Relaxed structures from a DFT study of these cases:
- C on O's site with added H near the interface of amorphous SiO2 on amorphous InGaZnO4 (model 2)
- C on O's site near the interface of amorphous SiO2 on amorphous InGaZnO4 (model 2)

They can include metastable forms and reference structures, such as a clean host or a free molecule. Learned potentials proposed many of the starting structures, and made any amorphous part.

A periodic cell (CGa20HIn20O149Si35Zn20, charge +1), relaxed in r2SCAN:
246
Lattice="11 0 0 0 11 0 0 0 26.7144" pbc="T T T"
In 8.431 5.814 0.066
O 3.556 8.997 0.122
O 7.061 1.458 0.265
Zn 9.124 1.144 0.416
O 7.272 3.963 0.523
Zn 10.782 3.504 0.579
O 6.709 6.918 0.698
O 6.772 9.479 0.855
O 9.746 10.405 0.927
Ga 2.584 10.466 1.025
Zn 5.928 0.185 1.053
Zn 2.669 7.507 1.192
O 9.699 7.706 1.151
O 3.935 6.162 1.641
Zn 2.493 2.485 1.693
O 1.401 9.15 1.669
O 4.2 0.092 1.768
O 9.636 2.421 1.919
O 1.085 3.975 2.003
O 9.08 5.3 2.049
O 1.619 0.838 2.141
Zn 10.714 6.505 2.243
In 8.45 9.13 2.192
Zn 10.832 10.983 2.426
In 5.699 6.623 2.521
In 7.88 3.434 2.554
O 1.471 6.806 2.887
O 3.62 3.279 2.969
In 2.802 5.16 3.127
O 6.584 2.022 3.359
O 7.427 7.641 3.411
Ga 1.571 8.613 3.534
Ga 4.522 10.313 3.457
O 8.92 10.731 3.49
In 10.954 3.202 3.572
O 6.764 5.073 3.616
O 3.503 8.79 3.571
O 6.327 10.232 3.686
Ga 8.49 5.969 3.756
O 0.632 10.1 4.105
Zn 1.882 0.712 4.171
Zn 4.831 2.405 4.152
Ga 7.385 0.66 4.346
O 9.222 4.056 4.344
O 4.459 6.274 4.35
O 10.008 6.873 4.258
O 3.764 0.625 4.543
O 0.417 1.719 4.881
O 1.608 4.582 4.988
Zn 10.105 0.053 5.108
Zn 6.882 8.716 5.058
Ga 5.764 5.214 5.318
Ga 3.748 7.753 5.308
O 1.802 7.876 5.322
O 8.623 1.319 5.586
O 4.558 3.758 5.7
In 0.3 6.138 5.662
O 5.011 9.059 5.87
O 6.667 6.796 6.109
O 6.071 1.077 6.164
Ga 2.759 3.751 6.23
O 7.111 4.283 6.341
O 8.059 9.653 6.269
In 9.043 3.219 6.358
In 4.269 0.079 6.548
O 2.615 1.95 6.754
O 9.653 5.301 6.87
O 3.949 6.759 6.952
Ga 1.319 8.617 7.002
O 10.83 10.994 6.965
Zn 6.106 2.798 7.181
Ga 7.874 5.892 7.22
Zn 7.687 0.413 7.258
Ga 0.862 1.509 7.371
Zn 5.55 7.816 7.425
O 2.786 9.697 7.368
O 10.805 2.996 7.532
O 1.157 6.771 7.544
Ga 8.982 8.994 7.725
C 10.84 9.721 7.655
O 2.359 4.392 7.982
O 7.96 2.248 8.123
Zn 0.224 4.738 8.271
Ga 2.889 6.198 8.326
O 8.403 7.366 8.347
O 4.49 0.548 8.618
H 0.19 9.893 8.682
Zn 3.183 2.485 8.779
O 5.233 3.162 8.866
O 7.187 5.278 8.915
O 8.05 10.117 8.997
O 1.553 1.275 9.109
O 5.295 8.565 9.121
In 3.582 9.747 9.257
O 10.552 6.002 9.596
O 4.197 5.864 9.714
Ga 8.522 2.587 9.831
Ga 5.637 4.724 9.771
Ga 8.671 5.965 9.84
O 2.338 7.511 9.81
O 9.88 1.389 10.182
In 5.287 1.439 10.331
Zn 9.48 10.532 10.265
Ga 0.581 7.278 10.359
In 6.864 8.916 10.415
Ga 0.611 1.901 10.528
O 8.96 4.202 10.653
O 3.594 2.584 10.757
O 10.916 9.016 10.784
O 0.976 3.672 10.968
O 7.222 1.997 11.084
O 3.225 10.52 11.089
Ga 3.768 7.01 11.19
O 8.115 7.13 11.189
O 5.821 10.633 11.357
O 5.959 4.781 11.604
Ga 2.705 3.836 11.666
Zn 10.476 4.614 11.833
O 8.409 9.777 11.784
O 5.399 7.852 11.889
In 1.432 10.039 11.915
O 0.064 6.569 12.128
O 0.762 1.019 12.156
O 3.023 5.609 12.232
O 2.801 8.225 12.386
Zn 7.001 3.412 12.493
In 9.59 8.181 12.469
In 7.322 0.386 12.647
In 6.772 6.362 12.74
In 4.348 9.698 12.769
Zn 1.5 7.106 13.327
O 2.628 3.363 13.449
O 6.106 2.045 13.562
O 10.379 3.639 13.642
O 8.02 4.711 13.573
O 0.337 8.904 13.601
O 8.919 0.774 13.855
In 0.903 2.153 13.868
O 8.281 7.408 13.938
O 2.395 10.476 13.888
O 5.641 10.63 14.149
In 3.476 5.056 14.262
O 5.28 6.205 14.361
Si 9.151 4.147 14.612
Si 1.14 9.87 14.685
Si 5.553 1.141 14.795
Si 9.456 0.01 15.14
O 0.106 0.075 15.053
O 2.145 6.521 15.119
O 8.918 9.495 15.214
O 4.056 1.532 15.251
Si 8.171 8.094 15.412
O 8.415 3.023 15.499
O 4.033 8.211 15.616
O 1.556 2.52 15.732
O 9.775 5.175 15.723
Si 5.302 7.201 15.673
O 6.586 8.145 15.731
O 1.506 8.98 15.971
O 6.527 1.29 16.09
Si 3.081 2.444 16.146
Si 2.55 7.761 16.137
O 3.845 3.994 16.166
O 9.072 0.707 16.535
Si 7.969 1.88 16.541
O 8.844 7.349 16.656
O 5.123 6.189 16.922
Si 9.363 5.894 17.126
Si 4.643 4.736 17.443
O 3.108 1.97 17.669
O 2.632 7.434 17.694
O 5.904 3.874 17.884
O 8.196 5.095 17.903
O 7.991 2.445 18.045
O 10.561 6.141 18.176
O 0.711 0.764 18.382
Si 7.39 3.849 18.543
O 3.624 4.845 18.661
Si 1.965 1.76 18.786
O 9.837 9.749 19.223
O 1.34 3.172 19.258
Si 2.593 7.881 19.259
Si 10.825 0.023 19.539
O 3.005 9.422 19.489
Si 10.848 6.529 19.736
O 1.123 7.513 19.788
O 2.853 1.065 19.949
O 7.387 3.884 20.145
O 3.636 7.004 20.107
Si 3.777 5.406 20.187
O 9.905 1.114 20.329
O 9.664 7.407 20.423
O 0.104 5.134 20.533
Si 2.533 10.591 20.524
Si 9.254 8.968 20.571
O 0.936 10.469 20.595
Si 1.219 3.959 20.669
O 5.229 5.151 20.759
O 7.659 9.029 20.91
O 2.627 4.678 21.042
Si 6.497 4.412 21.395
O 7.728 0.522 21.828
Si 9.353 0.567 21.763
O 0.941 2.825 21.784
O 9.784 9.956 21.801
O 3.15 10.516 21.985
Si 7.193 9.999 22.159
O 5.942 3.179 22.271
O 7.315 5.468 22.262
O 5.602 9.848 22.254
O 9.995 1.473 22.931
Si 4.381 10.588 23.003
Si 0.415 2.219 23.177
O 8.784 7.406 23.315
O 4.907 1.055 23.41
O 9.614 4.993 23.386
Si 8.252 5.881 23.507
Si 5.367 2.575 23.634
O 7.8 9.734 23.648
O 1.355 1.187 24.02
O 4.018 3.335 24.18
O 0.417 3.428 24.233
O 0.966 5.944 24.234
Si 8.841 8.679 24.311
O 3.859 9.876 24.346
Si 10.772 4.868 24.478
O 10.301 9.164 24.732
O 6.512 2.741 24.783
O 3.227 7.304 24.769
O 7.565 5.644 24.92
Si 2.079 6.314 25.346
Si 4.005 8.618 25.331
O 5.587 8.293 25.38
Si 1.223 1.25 25.648
Si 3.513 3.486 25.705
O 8.153 8.222 25.736
O 2.78 4.913 25.888
O 10.254 4.902 26.037
O 10.822 1.806 26.247
O 2.426 2.322 26.234
O 1.558 10.783 26.224
Si 6.418 2.877 26.399
O 1.313 7.088 26.545
Si 6.729 8.256 26.488
In 10.994 8.918 26.639
O 4.8 3.141 26.675

A periodic cell (CGa20HIn20O149Si35Zn20, charge -1), relaxed in r2SCAN:
246
Lattice="11 0 0 0 11 0 0 0 26.7144" pbc="T T T"
In 0.059 9.015 0.029
O 7.087 1.5 0.129
O 3.534 9.043 0.132
Zn 9.076 1.153 0.238
In 8.474 5.911 0.152
O 7.294 4.015 0.478
Zn 10.749 3.54 0.574
O 6.708 7.022 0.672
O 6.837 9.623 0.906
O 9.804 10.522 0.974
Ga 2.599 10.496 1.105
Zn 2.675 7.548 1.234
O 9.759 7.744 1.181
Zn 6.103 0.408 1.36
O 3.97 6.215 1.619
Zn 2.37 2.473 1.725
O 4.276 0.06 1.783
O 9.602 2.426 1.829
O 1.489 9.144 1.823
O 1.058 4.009 1.982
O 9.085 5.322 2.13
O 1.641 0.791 2.167
In 8.533 9.192 2.194
Zn 10.661 6.55 2.406
Zn 10.6 0.651 2.455
In 7.888 3.457 2.516
In 5.745 6.631 2.502
O 3.653 3.3 2.795
O 1.495 6.778 2.91
O 6.61 1.818 3.115
In 2.855 5.17 3.081
O 7.494 7.659 3.298
Ga 4.559 10.228 3.43
O 6.693 4.947 3.476
O 8.963 10.761 3.524
O 3.63 8.679 3.649
In 10.933 3.517 3.659
Ga 1.714 8.525 3.665
O 6.353 10.169 3.75
Zn 4.835 2.292 3.894
Ga 8.397 6.009 4.031
O 0.14 1.582 4.236
Zn 1.873 0.721 4.307
O 4.5 6.187 4.344
Ga 7.38 0.609 4.389
O 9.094 4.069 4.427
O 10.103 6.72 4.377
O 3.835 0.573 4.47
O 0.942 9.915 4.653
O 1.589 4.484 4.933
Zn 6.946 8.625 5.05
Zn 10.018 0.113 5.184
Ga 5.778 5.048 5.201
O 4.593 3.538 5.436
Ga 3.862 7.625 5.421
O 7.166 6.55 5.545
O 1.983 7.657 5.457
O 8.548 1.425 5.588
In 0.488 6.191 5.837
Ga 2.816 3.481 6.002
O 5.104 8.947 5.989
O 8.137 9.773 6.107
O 6.068 1.01 6.231
O 2.321 1.717 6.266
In 4.247 0.035 6.501
In 8.981 3.276 6.453
O 6.941 4.245 6.473
Ga 0.943 9.42 6.529
O 10.926 0.044 6.903
O 4.352 6.543 6.97
O 9.531 5.32 7.054
Ga 7.749 5.889 7.236
H 10.382 7.324 7.235
O 2.629 9.859 7.224
Zn 7.724 0.432 7.279
Zn 6.056 2.701 7.262
Ga 0.831 1.516 7.416
O 10.861 3.072 7.476
Zn 5.657 7.907 7.606
C 10.679 8.324 7.569
Ga 8.835 8.94 7.604
O 2.998 3.964 7.762
O 1.353 6.04 7.813
O 7.572 7.606 8.031
Ga 3.157 5.788 8.144
O 8.014 2.239 8.156
Zn 0.009 4.73 8.455
O 4.351 0.623 8.598
Zn 3.27 2.402 8.852
O 8.089 10.133 8.909
O 5.437 3.069 9.047
O 7.235 5.253 9.006
O 1.59 1.33 9.1
Ga 0.501 7.67 9.237
O 5.119 8.702 9.229
In 3.334 9.767 9.18
O 4.147 5.783 9.74
O 10.439 6.143 9.732
O 2.353 7.832 9.713
Ga 8.514 2.475 9.894
Ga 5.662 4.69 9.867
O 9.921 1.321 10.138
Ga 8.664 5.748 10.059
Zn 9.543 10.444 10.188
In 5.249 1.363 10.405
In 6.811 8.901 10.38
Ga 0.62 1.891 10.544
O 10.89 9.028 10.654
O 3.611 2.608 10.816
O 9.018 4.054 10.767
O 0.95 3.686 10.923
Ga 3.625 7.115 11.071
O 8.015 7.092 11.147
O 3.201 10.569 11.077
O 7.241 1.926 11.153
O 5.813 10.605 11.393
Ga 2.67 3.879 11.645
O 5.987 4.754 11.686
O 8.395 9.713 11.702
In 1.395 9.965 11.829
O 5.314 7.835 11.867
Zn 10.522 4.59 11.978
O 0.777 0.998 12.148
O 2.968 5.659 12.18
In 9.622 8.068 12.312
O 2.73 8.236 12.405
Zn 7.055 3.381 12.554
O 10.767 6.365 12.629
In 7.343 0.3 12.653
In 4.294 9.697 12.748
In 6.715 6.403 12.763
Zn 1.414 7.036 13.201
O 2.592 3.409 13.438
O 0.282 8.993 13.507
O 6.147 2.003 13.595
O 8.049 4.716 13.625
O 10.341 3.458 13.708
O 8.876 0.687 13.913
In 0.952 2.073 13.889
O 8.177 7.535 13.875
O 2.389 10.514 13.878
In 3.459 5.106 14.212
O 5.604 10.593 14.157
O 5.269 6.231 14.397
Si 9.158 4.086 14.648
Si 1.118 9.876 14.615
Si 5.569 1.098 14.805
O 0.115 0.088 15.073
O 2.146 6.519 15.09
Si 9.469 10.976 15.197
O 4.087 1.552 15.264
Si 8.149 8.091 15.393
O 8.974 9.46 15.379
O 8.332 3.024 15.552
O 4.014 8.241 15.622
O 1.596 2.523 15.746
Si 5.29 7.245 15.692
O 9.847 5.059 15.779
O 6.571 8.189 15.775
O 1.457 8.96 15.898
O 6.529 1.201 16.123
Si 3.121 2.479 16.146
Si 2.519 7.766 16.083
O 3.869 4.033 16.157
O 9.107 0.73 16.575
Si 7.947 1.847 16.574
O 8.781 7.227 16.584
O 5.129 6.239 16.954
Si 9.386 5.841 17.121
Si 4.659 4.772 17.432
O 3.155 2.031 17.684
O 2.59 7.461 17.656
O 5.919 3.911 17.883
O 8.265 5.035 17.957
O 7.934 2.394 18.094
O 10.56 6.196 18.178
O 0.748 0.821 18.392
Si 7.391 3.83 18.567
O 3.654 4.875 18.668
Si 2.007 1.817 18.789
Si 2.587 7.932 19.204
O 9.867 9.805 19.24
O 1.381 3.224 19.275
O 3.006 9.476 19.422
Si 10.861 0.078 19.545
Si 10.862 6.582 19.73
O 1.127 7.58 19.776
O 2.89 1.111 19.952
O 3.638 7.071 20.06
O 7.371 3.901 20.173
Si 3.812 5.479 20.173
O 9.947 1.173 20.336
O 9.689 7.46 20.44
O 0.148 5.192 20.532
Si 2.572 10.626 20.495
Si 9.292 9.025 20.593
O 0.975 10.519 20.596
Si 1.267 4.021 20.682
O 5.277 5.29 20.753
O 2.675 4.746 21.047
O 7.702 9.09 20.952
Si 6.494 4.477 21.41
O 7.77 0.585 21.837
Si 9.395 0.63 21.772
O 0.991 2.889 21.8
O 9.835 10.022 21.81
O 3.225 10.506 21.934
O 5.843 3.252 22.23
Si 7.251 10.062 22.209
O 7.34 5.478 22.319
O 5.666 9.886 22.329
O 10.033 1.545 22.933
Si 4.402 10.618 23.014
Si 0.459 2.282 23.195
O 8.782 7.485 23.346
O 4.892 1.105 23.39
O 9.669 5.088 23.393
Si 8.289 5.944 23.55
Si 5.323 2.637 23.613
O 7.9 9.837 23.682
O 1.384 1.227 24.024
O 3.972 3.369 24.179
O 0.45 3.495 24.238
O 1.025 6 24.249
O 3.822 9.913 24.331
Si 8.896 8.745 24.367
Si 10.816 4.942 24.499
O 6.508 2.848 24.709
O 3.314 7.329 24.801
O 10.363 9.188 24.798
O 7.639 5.717 24.975
Si 2.129 6.373 25.376
O 5.627 8.476 25.41
Si 4.026 8.689 25.361
Si 1.242 1.264 25.659
Si 3.51 3.517 25.725
O 8.179 8.334 25.78
O 2.793 4.951 25.917
O 10.282 4.964 26.045
O 10.824 1.834 26.202
O 2.425 2.35 26.238
Si 6.447 2.942 26.336
O 1.57 10.805 26.262
O 1.353 7.169 26.545
Si 6.755 8.407 26.538
O 4.831 3.174 26.636

A periodic cell (CGa20HIn20O149Si35Zn20, charge +1), relaxed in r2SCAN:
246
Lattice="11 0 0 0 11 0 0 0 26.7144" pbc="T T T"
In 8.456 5.906 0.089
O 3.521 9.082 0.107
Zn 9.013 1.17 0.24
O 7.018 1.508 0.168
O 7.246 4.016 0.412
Zn 10.745 3.565 0.615
O 6.67 6.946 0.668
O 6.768 9.535 0.825
Zn 5.872 0.212 0.928
O 9.734 10.539 0.96
O 9.631 7.789 1.083
Ga 2.526 10.495 1.077
Zn 2.653 7.606 1.157
O 4.185 0.148 1.734
Zn 2.406 2.453 1.735
O 3.87 6.278 1.65
O 1.475 9.11 1.83
O 9.576 2.501 1.964
O 1.054 3.977 2.025
O 9.064 5.322 2.131
O 1.571 0.79 2.157
In 8.457 9.255 2.209
Zn 10.557 6.67 2.293
In 7.78 3.574 2.41
Zn 10.54 0.671 2.45
In 5.667 6.715 2.503
O 3.698 3.335 2.758
In 2.785 5.151 3.032
O 1.324 6.765 3.115
O 7.314 7.79 3.307
O 6.613 2.147 3.351
Ga 4.57 10.397 3.413
O 8.94 10.879 3.481
O 6.773 5.094 3.553
Ga 1.757 8.618 3.648
O 3.67 8.812 3.625
In 10.848 3.456 3.669
O 6.357 10.368 3.697
Zn 4.8 2.451 4.024
Ga 8.327 6.224 4.085
O 9.856 7.274 4.144
Zn 1.877 0.727 4.206
O 4.509 6.281 4.345
Ga 7.387 0.812 4.393
O 0.194 1.582 4.351
O 3.784 0.692 4.499
O 0.929 9.965 4.701
O 1.635 4.529 4.847
O 9.578 4.637 4.841
Zn 6.917 8.82 5.004
In 0.388 6.263 5.124
Zn 10.015 0.059 5.165
Ga 5.772 5.159 5.229
Ga 3.939 7.735 5.404
O 2.071 7.769 5.449
O 8.665 1.554 5.586
O 4.518 3.738 5.559
O 7.149 6.676 5.692
O 5.141 9.079 6.007
O 8.301 9.764 5.971
O 6.151 1.069 6.138
Ga 2.763 3.796 6.149
In 4.266 0.207 6.542
O 6.929 4.295 6.452
Ga 1.148 9.236 6.493
O 2.541 2.001 6.577
In 8.968 3.409 6.588
O 10.997 0.164 7.023
O 4.384 6.696 7.015
O 0.216 6.671 7.098
Zn 7.834 0.469 7.208
Zn 6.073 2.724 7.221
O 2.65 10.006 7.247
O 10.93 3.254 7.358
Ga 7.443 5.941 7.427
C 10.856 8.062 7.448
Ga 8.995 8.764 7.392
Ga 0.93 1.724 7.465
Zn 5.678 8.133 7.64
H 10.276 10.95 7.692
O 2.426 4.619 7.842
O 9.066 5.192 7.908
O 7.943 2.275 8.19
Zn 0.115 4.998 8.242
O 7.543 7.825 8.201
Ga 3.222 6.255 8.354
O 8.908 10.335 8.438
O 4.805 0.157 8.57
O 5.115 3.079 8.832
Zn 3.105 3.015 8.976
O 1.665 1.666 9.16
O 6.867 5.464 9.17
O 2.303 7.645 9.216
In 3.434 9.606 9.151
Ga 0.403 7.782 9.316
O 5.017 8.27 9.467
Ga 8.745 5.623 9.81
O 10.654 6.139 9.809
Ga 8.482 2.439 9.929
O 4.033 5.65 9.92
Ga 5.531 4.511 9.982
O 9.947 1.357 10.205
Zn 9.598 10.452 10.201
In 5.06 1.194 10.349
In 6.83 8.532 10.476
Ga 0.614 1.985 10.636
O 9.004 4.029 10.734
O 0.019 9.075 10.658
O 3.769 2.794 10.867
O 3.267 10.646 10.942
O 7.111 1.852 11.072
O 1.015 3.721 11.104
O 8.175 6.902 11.125
Ga 3.962 6.945 11.269
O 5.837 10.425 11.347
O 8.421 9.592 11.53
Ga 2.712 3.889 11.827
O 5.931 4.647 11.781
In 1.498 10.045 11.824
Zn 10.481 4.616 11.975
O 5.515 7.693 12.071
O 2.845 8.22 12.097
O 0.879 1.022 12.178
In 9.706 7.985 12.294
O 3.072 5.654 12.388
In 7.336 0.189 12.581
Zn 6.982 3.25 12.59
O 10.862 6.332 12.678
In 4.369 9.63 12.741
In 6.908 6.208 12.838
Zn 1.559 6.988 13.148
O 0.44 8.912 13.443
O 6.193 1.847 13.617
O 2.69 3.344 13.573
O 8.098 4.584 13.614
O 10.362 3.368 13.701
O 8.921 0.478 13.805
O 2.523 10.392 13.806
O 8.289 7.484 13.868
In 0.992 2.075 13.959
O 5.666 10.463 14.158
In 3.567 5.037 14.378
O 5.406 6.12 14.463
Si 1.229 9.805 14.577
Si 9.193 3.966 14.668
Si 5.629 0.952 14.846
O 0.205 0.026 14.964
O 2.228 6.515 15.082
Si 9.554 10.874 15.13
O 4.158 1.421 15.331
Si 8.263 8.007 15.406
O 9.135 9.35 15.402
O 8.315 2.91 15.518
O 4.132 8.163 15.634
Si 5.408 7.163 15.735
O 1.666 2.402 15.82
O 9.889 4.91 15.806
O 6.688 8.113 15.794
O 1.584 8.955 15.888
O 6.611 1.03 16.141
Si 2.621 7.736 16.098
Si 3.196 2.363 16.211
O 3.95 3.92 16.211
O 9.219 0.673 16.487
Si 8.009 1.731 16.569
O 8.87 7.102 16.572
O 5.207 6.155 16.995
Si 9.441 5.717 17.143
Si 4.726 4.691 17.485
O 2.657 7.428 17.665
O 3.212 1.949 17.756
O 5.961 3.799 17.935
O 8.305 4.925 17.972
O 8.001 2.284 18.083
O 10.607 6.083 18.197
O 0.754 0.786 18.387
Si 7.447 3.71 18.586
O 3.665 4.823 18.666
Si 2.012 1.77 18.819
Si 2.611 7.889 19.218
O 9.825 9.779 19.202
O 1.39 3.186 19.288
O 3.025 9.432 19.444
Si 10.842 0.032 19.515
Si 10.883 6.536 19.736
O 1.136 7.546 19.752
O 2.845 1.062 20.018
O 3.638 7.016 20.089
O 7.416 3.775 20.193
Si 3.828 5.425 20.171
O 9.945 1.135 20.319
O 9.69 7.424 20.407
Si 2.527 10.561 20.508
O 0.184 5.17 20.576
Si 9.264 8.984 20.551
O 0.932 10.425 20.561
Si 1.288 3.982 20.695
O 5.321 5.234 20.675
O 7.666 9.045 20.894
O 2.715 4.675 21.062
Si 6.503 4.41 21.374
Si 9.366 0.59 21.739
O 7.739 0.55 21.795
O 0.988 2.857 21.819
O 9.784 9.977 21.787
O 3.118 10.425 21.977
Si 7.196 10.03 22.128
O 5.795 3.233 22.218
O 5.604 9.897 22.235
O 7.327 5.43 22.279
O 9.992 1.509 22.912
Si 4.354 10.596 22.972
Si 0.414 2.244 23.185
O 8.786 7.424 23.3
O 4.807 1.094 23.351
O 9.622 5.006 23.389
Si 8.26 5.894 23.508
Si 5.248 2.616 23.58
O 7.792 9.762 23.622
O 1.306 1.184 24.052
O 3.906 3.356 24.172
O 0.414 3.443 24.259
O 0.946 5.977 24.258
Si 8.828 8.706 24.289
O 3.848 9.915 24.337
Si 10.765 4.887 24.492
O 6.431 2.791 24.695
O 10.271 9.219 24.739
O 3.2 7.335 24.806
O 7.595 5.682 24.934
Si 3.978 8.665 25.328
Si 2.041 6.356 25.381
O 5.555 8.338 25.383
Si 1.161 1.264 25.673
Si 3.439 3.506 25.709
O 8.121 8.256 25.705
O 2.723 4.941 25.93
O 10.244 4.932 26.05
O 10.762 1.846 26.274
O 2.369 2.327 26.253
Si 6.368 2.937 26.306
O 1.463 10.787 26.275
Si 6.712 8.294 26.475
O 4.764 3.174 26.629
O 1.272 7.158 26.569
In 10.951 9.038 26.663

A periodic cell (CGa20HIn20O149Si35Zn20, charge -1), relaxed in r2SCAN:
246
Lattice="11 0 0 0 11 0 0 0 26.7144" pbc="T T T"
In 0.026 9.003 0.02
O 7.028 1.462 0.08
In 8.477 5.859 0.149
O 3.531 9.033 0.125
Zn 9.047 1.143 0.205
O 7.301 3.969 0.477
Zn 10.73 3.513 0.612
O 6.692 6.94 0.646
O 6.79 9.53 0.857
O 9.771 10.51 0.938
Zn 5.953 0.258 1.034
Ga 2.563 10.495 1.095
Zn 2.647 7.54 1.23
O 9.74 7.731 1.184
O 3.939 6.21 1.629
Zn 2.345 2.502 1.729
O 4.246 0.06 1.761
O 9.553 2.373 1.764
O 1.464 9.157 1.819
O 1.015 4.006 2.021
O 9.079 5.312 2.132
O 1.622 0.806 2.154
In 8.505 9.193 2.164
Zn 10.573 0.704 2.424
Zn 10.653 6.546 2.423
In 7.924 3.449 2.538
In 5.722 6.62 2.488
O 3.655 3.319 2.769
O 1.487 6.809 2.901
In 2.831 5.184 3.125
O 6.648 1.911 3.225
O 7.454 7.667 3.274
Ga 4.584 10.252 3.419
O 6.702 4.962 3.471
O 8.964 10.767 3.477
Ga 1.708 8.537 3.652
O 3.622 8.716 3.651
O 6.372 10.19 3.749
In 0.028 3.592 3.816
Zn 4.852 2.328 3.855
Ga 8.363 6.019 4.005
Zn 1.893 0.763 4.269
O 0.141 1.591 4.251
O 4.5 6.195 4.348
Ga 7.408 0.64 4.368
O 9.111 4.054 4.444
O 10.046 6.736 4.364
O 3.852 0.594 4.459
O 0.931 9.954 4.668
O 1.666 4.491 4.91
Zn 6.958 8.638 5.026
Zn 10.045 0.028 5.111
Ga 5.791 5.044 5.189
O 4.628 3.539 5.435
Ga 3.869 7.631 5.413
O 1.98 7.714 5.489
O 8.612 1.356 5.62
O 7.151 6.544 5.552
Ga 2.852 3.525 5.967
O 5.128 8.948 5.972
O 8.231 9.711 6.072
O 2.343 1.749 6.239
In 0.037 6.618 6.199
O 6.125 0.996 6.254
In 4.311 0.05 6.487
In 8.985 3.25 6.454
O 6.952 4.226 6.471
Ga 1.161 9.292 6.461
O 10.969 0.193 6.926
O 4.347 6.563 6.977
O 9.484 5.303 7.124
Ga 7.703 5.859 7.249
O 2.702 9.931 7.233
Zn 7.756 0.37 7.274
Zn 6.093 2.684 7.288
Ga 0.951 1.677 7.447
O 10.859 3.116 7.518
C 10.784 8.403 7.517
Zn 5.673 7.916 7.589
Ga 8.895 8.823 7.561
O 2.99 3.966 7.749
H 10.601 10.687 7.665
O 1.367 6.077 7.982
O 7.584 7.58 8.04
Ga 3.171 5.78 8.146
O 8.023 2.217 8.159
Zn 0.046 4.724 8.548
O 4.39 0.653 8.608
Zn 3.345 2.44 8.865
O 8.174 10.088 8.862
O 7.206 5.249 9.025
O 1.641 1.352 9.116
O 5.444 3.079 9.06
Ga 0.55 7.641 9.163
O 5.171 8.756 9.194
In 3.383 9.807 9.203
O 4.144 5.796 9.752
O 10.417 6.181 9.75
O 2.381 7.927 9.763
Ga 8.534 2.466 9.89
Ga 5.647 4.696 9.898
Ga 8.656 5.752 10.044
O 9.951 1.303 10.089
Zn 9.554 10.424 10.213
In 5.265 1.373 10.436
In 6.834 8.897 10.372
Ga 0.634 1.888 10.552
O 9.037 4.052 10.742
O 10.893 9.016 10.657
O 3.637 2.639 10.834
O 0.948 3.695 10.897
Ga 3.616 7.133 11.086
O 8.007 7.087 11.147
O 3.215 10.599 11.105
O 7.269 1.923 11.162
O 5.827 10.603 11.396
Ga 2.661 3.895 11.645
O 5.982 4.749 11.711
O 8.399 9.707 11.7
In 1.406 9.94 11.816
O 5.312 7.843 11.854
Zn 10.517 4.586 11.984
O 0.772 0.986 12.143
O 2.959 5.671 12.184
In 9.637 8.048 12.29
O 2.74 8.243 12.448
Zn 7.066 3.379 12.564
In 7.35 0.289 12.661
O 10.772 6.349 12.654
In 6.712 6.41 12.764
In 4.298 9.705 12.76
Zn 1.411 7.039 13.225
O 2.575 3.417 13.434
O 0.285 8.991 13.508
O 6.148 1.996 13.589
O 8.065 4.713 13.624
O 10.347 3.438 13.702
O 8.877 0.675 13.921
In 0.962 2.05 13.892
O 8.18 7.54 13.864
O 2.384 10.534 13.883
In 3.456 5.105 14.214
O 5.61 10.59 14.165
O 5.266 6.234 14.395
Si 9.171 4.074 14.646
Si 1.12 9.877 14.613
Si 5.571 1.099 14.806
O 0.114 0.085 15.078
O 2.15 6.516 15.104
Si 9.471 10.965 15.205
O 4.089 1.556 15.259
Si 8.152 8.083 15.385
O 8.984 9.448 15.39
O 8.338 3.016 15.55
O 4.016 8.245 15.628
O 1.599 2.52 15.746
Si 5.29 7.247 15.691
O 9.863 5.041 15.779
O 6.575 8.187 15.767
O 1.46 8.961 15.896
O 6.529 1.202 16.122
Si 3.123 2.477 16.148
Si 2.521 7.768 16.089
O 3.87 4.03 16.155
O 9.105 0.72 16.58
Si 7.949 1.841 16.574
O 8.775 7.203 16.57
O 5.127 6.24 16.952
Si 9.395 5.828 17.115
Si 4.661 4.772 17.429
O 3.159 2.021 17.683
O 2.588 7.466 17.662
O 5.926 3.915 17.871
O 8.283 5.022 17.963
O 7.933 2.386 18.093
O 10.57 6.198 18.167
O 0.745 0.816 18.389
Si 7.394 3.823 18.563
O 3.655 4.871 18.664
Si 2.005 1.811 18.784
Si 2.583 7.93 19.212
O 9.866 9.796 19.231
O 1.379 3.221 19.261
O 3.001 9.474 19.435
Si 10.854 0.073 19.54
Si 10.859 6.576 19.724
O 1.124 7.573 19.784
O 2.884 1.109 19.954
O 3.635 7.067 20.062
O 7.361 3.888 20.167
Si 3.806 5.474 20.169
O 9.932 1.162 20.33
O 9.679 7.45 20.427
O 0.138 5.183 20.522
Si 2.562 10.627 20.502
Si 9.284 9.016 20.581
O 0.965 10.52 20.598
Si 1.259 4.012 20.671
O 5.269 5.284 20.75
O 7.692 9.084 20.933
O 2.666 4.741 21.039
Si 6.481 4.461 21.402
O 7.765 0.572 21.845
Si 9.389 0.618 21.769
O 0.985 2.872 21.781
O 9.824 10.008 21.803
O 3.207 10.51 21.946
O 5.821 3.235 22.213
Si 7.24 10.047 22.195
O 7.328 5.454 22.316
O 5.652 9.888 22.308
O 10.034 1.531 22.926
Si 4.396 10.616 23.013
Si 0.463 2.266 23.181
O 8.79 7.443 23.328
O 4.887 1.099 23.402
O 9.649 5.032 23.394
Si 8.281 5.908 23.544
Si 5.305 2.637 23.605
O 7.877 9.791 23.668
O 1.386 1.21 24.01
O 3.95 3.368 24.166
O 0.472 3.482 24.221
O 0.982 5.997 24.246
Si 8.887 8.706 24.347
O 3.836 9.909 24.337
Si 10.801 4.908 24.498
O 6.49 2.864 24.696
O 3.261 7.33 24.775
O 10.345 9.168 24.783
O 7.631 5.691 24.97
Si 4.003 8.665 25.348
Si 2.09 6.37 25.366
O 5.597 8.39 25.377
Si 1.23 1.258 25.645
Si 3.487 3.519 25.712
O 8.167 8.278 25.754
O 2.768 4.952 25.903
O 10.276 4.921 26.046
O 10.812 1.825 26.178
O 2.411 2.346 26.228
O 1.558 10.797 26.247
Si 6.423 2.938 26.325
O 1.327 7.168 26.541
Si 6.735 8.306 26.492
O 4.811 3.183 26.622
